Simulation summary

Within r2SCAN meta-GGA, a C dangling bond (backed by three Si) with added H near the interface of nitrided SiO2 on 4H-SiC(11-20) (0.8 Å into the 4H-SiC from interface 1) (remark: one site in one model; a lower structure may be missing; the same calculation in HSE06 missed its lab check) is found to have a binding energy (positive if bound) relative to interstitial H 6.8 Å into the 4H-SiC (Fermi level at the VBM of 4H-SiC) of 3.17 eV, a binding energy (positive if bound) relative to interstitial H 6.8 Å into the 4H-SiC (Fermi level at mid-gap of 4H-SiC) of 4.39 eV and a binding energy (positive if bound) relative to interstitial H 6.8 Å into the 4H-SiC (Fermi level at the CBM of 4H-SiC) of 1.96 eV.